Calculated properties

Compound, System, Theory, Remark, CTL (+1/-1) relative to the o-HfO2 VBM [eV]
(V_O + Cl) near the interface of amorphous SiO2 with overlying orthorhombic HfO2(100), "d = 0.3 Å from interface 1, in the o-HfO2 region", r2SCAN meta-GGA, one site in one model; includes a wider rearrangement of the stack; the same calculation in HSE06 missed its lab check, 3.53